Calculated properties

Formula	Symmetry	Functional	Remark	E_f [eV per atom]
Fe3PtNi2	Pmma	PBEsol	-	-0.1
BiCdP	C2	LDA	-	0.1
Cd2Cl12Ir2KRb	C2	SCAN	doubtful: it includes the strain energy of another functional's geometry	-1.2
AlHf2	Cmcm	WC	-	-0.3
Co4Ga2ScTa	P-6m2	r2SCAN	-	-0.2
SrOsFeO6	P-31m	mBEEF	not the ground state; doubtful: it includes the strain energy of another functional's geometry	-1.6
CdGe2MgRh8Zn4	I4/mmm	LDA	doubtful: it includes the strain energy of another functional's geometry	-0.5
Au2P4Pb3Zn2	P-3m1	BLYP	doubtful: it includes the strain energy of another functional's geometry	0.0
AgAl4CoPt2	Pmmm	LDA	doubtful: it includes the strain energy of another functional's geometry	-0.6
Ag3AlGa2S5Se	P1	PET-OMat-S (machine-learned potential)	-	-0.6
Ca2LaInCu2Se6	Pm	r2SCAN	-	-1.4
WMo15	Pm-3m	PET-OMAD-S (machine-learned potential)	-	0.0